First-principles data

formula & symmetry & case & functional & remark & result \\
\hline
(101) surface of α-cristobalite SiO2 with a single-silanol density of 4.9 nm⁻² & - & Ge atom (bonded to 2 Cl, and to O of the surface) of intact adsorbed GeCl2, surface coverage 0.61 nm⁻² & r2SCAN+rVV10 & - & shortest Ge–Cl bond 2.25 Å; d_max(Ge–Cl) 2.26 Å; d(Ge–O_surf) 2.15 Å; vertical offset Δz from the highest non-H atom of the pre-adsorption surface 2.0 Å \\
bare NiAl(110) & - & reacted NF3 (split into N (on Al and Ni) and 3 × F (on Al)), coverage 1.08 per nm² & r2SCAN on r2SCAN+rVV10 geometries & other products may be lower & work function after adsorption 5.37 eV \\
isolated Ru adatom on Ru(0001) with in-surface Mo at a concentration of 1/4 ML & - & - & r2SCAN+rVV10 & the added element's arrangement is assumed & nearest-neighbor Ru distance at the saddle point of the minimum-barrier hop 2.40 Å; perpendicular height at the transition state for the most favourable hop, referenced to the clean surface's highest atom 1.92 Å; net atomic charge from Bader analysis at the saddle of the easiest hop 0.00 e; abs(ms) of the adatom from Hirshfeld partitioning, saddle point of the lowest-barrier hop 2.14 μB \\
Sn(NMe2)4 adsorbed on Si0.5Ge0.5(100)-(2×1), with one Cl on each dimer atom & - & coverage 0.82 per nm², intact & HSE06-D3//r2SCAN+rVV10 & not checked against measurements; the gap nearly closes, so it's sensitive to the cell and method; one random arrangement of the alloy & energy of adsorption, negative when adsorption is favorable -0.63 eV \\
InGaZnO4 in the amorphous phase & - & Ga atom (bonded to 4 O; 3.08 Å from the defect) at interstitial H (charge -1; as a hydroxyl; nearest metals In at 2.5 Å, In at 2.5 Å, In at 2.6 Å, Zn at 2.9 Å and Ga at 3.1 Å) & HSE06 on r2SCAN geometries & such values missed their lab check; a learned potential made the glass; metals trap two of the electrons, and in HSE06 such forms are almost never as stable as charge +1; includes a lasting rearrangement of the glass & ⁷¹Ga quadrupolar coupling constant C_Q 13.3 MHz \\
amorphous HfO2 film surface with an areal OH density of 6.7/nm² & - & reaction O-H* + Ru(tmm)(CO)3 → O-Ru(CO)3(tmm·H)* (Ru(tmm)(CO)3 = tricarbonyl(trimethylenemethane)ruthenium) at a full inhibitor layer of bis(dimethylamino)dimethylsilane (bound by SiMe2(NMe2)2 + H* → SiC4H12N* + C2H7N; 1.7 per nm²), less one molecule per cell,, 1.19 nm² slab cell, gas phase at 10 Pa & transition-state theory on HSE06-D3(BJ)//r2SCAN+rVV10 & not checked against measurements; one patch of a glass that a learned potential made; with estimated vibrations & Arrhenius activation energy Ea with the adsorbed state as initial state, T = 250 °C 1.68 eV; log10[k(250 °C)/s⁻¹] for the adsorbed precursor state reacting -4.5; base-10 logarithm of the reverse rate coefficient in s⁻¹ at 250 °C 3.1; log10 of the forward rate per site in s⁻¹ at 250 °C, ignoring the reverse reaction -7.4 \\
non-crystalline In–Ga–Zn oxide with [In]:[Ga]:[Zn] = 3:1:2 & - & 11 non-hydroxyl O atoms (those within 4 Å of the defect) at interstitial H (charge +1; as a hydroxyl; nearest metals Zn at 2.5 Å, In at 2.5 Å, Zn at 2.7 Å, In at 2.8 Å and Ga at 3.5 Å) & r²SCAN & not checked against measurements; a learned potential made the glass; includes a lasting rearrangement of the glass; without the cell's charged background, about 0.2 eV higher per unit of positive charge & mean initial-state ΔEB(O 1s) relative to the same atoms with no defect 0.20 eV \\
diamond cubic silicon & #227 & interstitial Ru (Ru_{i}), ground-state configuration in each charge state & DD-r2SCAN & - & elastic dipole P at charge -1, Fermi level at the valence band maximum, with Pij = P δij (positive for expansion of the host) -0.2 eV \\
O_i in a-In-Zn-O (In:Zn = 5:1) & - & local structure when q = 0: peroxide unit, O–Zn/O–In = 1.95/2.36 Å for one O and 2.12/2.15 Å for the other & DD-PBE0 & a learned potential made the glass; not checked against measurements, and a related check on crystals missed; a single hole may be bound too weakly; one site in one model & effective Hubbard correlation energy U of the defect -1.44 eV \\
bare Mo(110) & - & Si atom (bonded to 2 N and 2 C) of intact adsorbed SiMe2(NMe2)2, coverage 0.89 per nm² & r2SCAN ΔSCF on r2SCAN+rVV10 geometries & not checked against measurements; at best metastable, as a reacted form is lower; the hole is probably overscreened in this small cell & core-level Si 2p3/2 binding-energy shift (relative to Si bonded to 2 N and 2 C in gaseous SiMe2(NMe2)2, after adding the adsorbate-free surface's work function) 0.85 eV; final-state (screening) part of the Si 2p3/2 shift (relative to Si bonded to 2 N and 2 C in gaseous SiMe2(NMe2)2, after adding the adsorbate-free surface's work function) -1.96 eV \\
gas-phase reaction [GaBr3]2 → 2 GaBr3 & - & - & a collision-limit estimate on CCSD(T)//PBE0-D3(BJ) & not checked against measurements & log₁₀ of the upper-bound high-pressure-limit rate coefficient in s⁻¹ at 200 °C 9.1; log₁₀ of the upper-bound high-pressure-limit rate coefficient in s⁻¹ at 300 °C 10.8; log₁₀ of the upper-bound high-pressure-limit rate coefficient in s⁻¹ at 400 °C 12.0 \\
isolated neutral H–Sn diatomic system & - & lowest-lying state found, measured from the free-atom dissociation limit & scalar-relativistic LDA & not checked against measurements & E_int at R = 0.25 Å 660.1 eV; E_int at R = 0.3 Å 447.2 eV; E_int at R = 0.35 Å 309.7 eV; E_int at R = 0.4 Å 218.8 eV; E_int at R = 0.45 Å 157.8 eV; E_int at R = 0.5 Å 116.3 eV \\